We ran ωB97M-V/SMD//B3LYP-D4 with no outer waters on aqueous [Au(C3H2O4)(OH)(H2O)] (square planar, singlet, ligand bound by 2 carboxyl O; ligand, in any protonation state: malonate) and found that its IAO partial charge of Au is 1.50 e, its net IAO partial charge on the bound malonate is -1.23 e, its intrinsic atomic orbital (IAO) charge of the aqua ligand is 0.24 e, its intrinsic atomic orbital (IAO) charge of the hydroxo ligand is -0.51 e and its partial charge on the most positive H atom from intrinsic atomic orbital analysis is 0.465 e.